Simulation summary

When the reaction O-H* + Si(OMe)4 → O-Si(OMe)3* + MeOH (first ligand exchange) on α-cristobalite SiO₂(101) with a single-silanol surface concentration of 4.9 × 10¹⁴ cm⁻² (1.63 nm² cell) is calculated with r²SCAN+rVV10, the ε_HOMO of the product slab relative to the vacuum level after removal of any volatile product is -7.29 eV, the lowest unoccupied eigenvalue of the final-state slab (E_vac = 0, any gas-phase product removed) is -1.00 eV and the post-step minus pre-step surface dipole moment per cell (outward positive, any released gas excluded) is 0.55 e Å.